| Crystal | Symmetry | Case | Theory | Result |
|---|---|---|---|---|
| Rh3NiZn4 | P4/mmm, #123 | Au-for-Ni substitution (Au_{Ni}), site fraction 1/4 | DFT (PBEsol) | substitution energy 0.0 eV |
| AgCuAl2Se4 | Amm2, #38 | - | optB88-vdW | reciprocal of the direction-averaged inverse hole effective mass 0.328 m_0 |